formula; space group; system; theory; remark; result
monoclinic MoNbW5; Cm; +3% biaxial strain parallel to (001); r2SCAN; -; "density of states within about 0.2 eV of the Fermi level 0.398 states/eV per atom; energy relative to the unstrained cell 41.72 meV/atom; mean in-plane stress, positive in tension 13.74 GPa"
tetragonal CuMnZn6; P4/mmm; +1% biaxial strain parallel to (001); PBEsol; -; "density of states within about 0.2 eV of the Fermi level 0.338 states/eV per atom; spin polarisation near the Fermi level -23.12 %; largest spin moment on one atom 2.981 μB; energy relative to the unstrained cell 0.820 meV/atom; mean in-plane stress, positive in tension 0.908 GPa"
orthorhombic PtSi2Ti; Pmmm; -3% strain applied along the [010] axis; LDA; -; "density of states within about 0.2 eV of the Fermi level 0.533 states/eV per atom; mean Fermi velocity 4.974 10⁵ m/s"
hexagonal Co6FeV; P-6m2; -; WC; doubtful; "density of states within about 0.2 eV of the Fermi level 1.196 states/eV per atom; spin polarisation near the Fermi level -30.12 %; largest spin moment on one atom 2.183 μB"
TiMoMn4; F-43m; -; r²SCAN+rVV10; -; density of states within about 0.2 eV of the Fermi level 1.460 states/eV per atom
ScGe2; Cmcm; -; PBEsol; -; density of states within about 0.2 eV of the Fermi level 0.381 states/eV per atom
orthorhombic AuNb4; Fmmm; +1.2% strain applied along the [001] axis; PBEsol; -; "density of states within about 0.2 eV of the Fermi level 0.848 states/eV per atom; energy relative to the unstrained cell 1.053 meV/atom; uniaxial stress, positive in tension 2.171 GPa"
Ta3Ru3Cu4; P3m1; -; r2SCAN; -; density of states within about 0.2 eV of the Fermi level 0.896 states/eV per atom